First-principles data

Hf3S4Se2 (space group P-3m1), P-3m1 order with 17% unlike pairs; B3LYP (remark: doubtful: it includes the strain energy of another functional's geometry); total energy minus that of the P-3m1 configuration in which 33% of pairs are unlike: 3.406 meV/atom